Computed values

Q: What does r2SCAN give for Sr2InSn6 in Immm?
A: The average interband dielectric loss factor ε″ over the 800–2500 nm band is 19.

Q: What does r2SCAN give for La3Cu4Si4 in Immm, orthorhombic?
A: The average interband dielectric loss factor ε″ over the 800–2500 nm band is 28.